With r2SCAN with spin–orbit coupling, we obtain for ordered Cs₂Rb₀.₅Na₀.₅As (space group P6̄m2, No. 187) a valence spin splitting of 74 meV and a conduction spin splitting of 0.00 meV. Calculations on Sc5Sn2Sb (space group I4/mcm) with r2SCAN yield an electrons outside the atoms per formula unit of 0.32.